Simulation summary

Compound & System & Functional & Remark & log10 surface reaction rate constant (s⁻¹, from the adsorbed state, 100 °C) & log10 surface reaction rate constant (s⁻¹, from the adsorbed state, 200 °C) & log10 surface reaction rate constant (s⁻¹, from the adsorbed state, 300 °C) & log10 surface reaction rate constant (s⁻¹, from the adsorbed state, 400 °C) \\
\hline
α-cristobalite SiO$_{2}$(101) with a single-silanol density of 4.9 nm⁻² & reaction O-H* + Ti(C5Me5)(OMe)3 → O-Ti(C5Me5)(OMe)2* + MeOH (first ligand exchange), 1.63 nm² cell & transition-state theory on r2SCAN+rVV10 & this method missed its lab check on barriers & 9.9 & 10.5 & 10.9 & 11.2 \\